We ran r²SCAN on L12 ZrIr3 (211) and found that its WF is 4.47 eV.
We ran r²SCAN on orthorhombic Dy4HgS2 (012) (space group Cmcm) and found that its WF is 3.66 eV.
We ran r²SCAN on the (110) surface of ZnRuO4 (space group P2/c) and found that its WF is 6.34 eV.
When orthorhombic TaAsTe (010) (space group Immm) is calculated with r2SCAN+rVV10, the WF is 4.86 eV.